First-principles data

intermetallic MnIrZn2 (I4/mmm, #139) by r2SCAN+SOC → magnetocrystalline anisotropy energy per unit volume 2.62 MJ/m³, anisotropy energy E_ani 0.90 meV per magnetic atom, anisotropy field 7.3 T, magnetic hardness parameter √(K/(μ₀M_s²)) 2.02, theoretical maximum energy product 161 kJ/m³
Ni3Pt4Al2 (C2/m) by r2SCAN+SOC → magnetocrystalline anisotropy energy per unit volume 1.75 MJ/m³, anisotropy energy E_ani 0.44 meV per magnetic atom
calcium manganese oxide Ca5MnO6 (C2/m, #12) by r2SCAN+SOC → magnetocrystalline anisotropy energy per unit volume 0.00 MJ/m³, anisotropy energy E_ani 0.00 meV per magnetic atom
francium rubidium manganese oxide Fr2RbMnO4 (Imm2, #44) by r2SCAN+SOC → magnetocrystalline anisotropy energy per unit volume 0.0099 MJ/m³, anisotropy energy E_ani 0.012 meV per magnetic atom
Sc2Fe2B2C (C2/m) by r2SCAN+SOC → magnetocrystalline anisotropy energy per unit volume 0.029 MJ/m³, anisotropy energy E_ani 0.0073 meV per magnetic atom
iron borate (Pnma, #62) by r2SCAN+SOC → magnetocrystalline anisotropy energy per unit volume 0.016 MJ/m³, anisotropy energy E_ani 0.0046 meV per magnetic atom
sodium aluminum vanadium oxide Na4AlV3O8 (C2/m, #12) by r2SCAN+SOC → magnetocrystalline anisotropy energy per unit volume 0.12 MJ/m³, anisotropy energy E_ani 0.041 meV per magnetic atom
VNi2Pt (I4/mmm) by r2SCAN+SOC → magnetocrystalline anisotropy energy per unit volume 0.45 MJ/m³, anisotropy energy E_ani 0.14 meV per magnetic atom